First-principles data

formula  space group  case  method  remark  surface formation energy [J/m²]
monoclinic Pb3Cd2Se5  No. 12  (010)-oriented surface, 12.0 Å film  PET-MAD-S 1.6 (machine-learned potential)  -  0.18
orthorhombic FeB  No. 62  (001)-oriented surface, 9.9 Å film  MACE-MPA-0 (machine-learned potential)  -  2.82
HfOs2  P63/mmc  (10-10) surface, 9.0 Å film  PET-OMat-S (machine-learned potential)  -  2.59
chalcopyrite CuInSe2  -  (110)-oriented surface, 8.3 Å film  PBEsol  doubtful: it includes the strain energy of another functional's geometry  0.40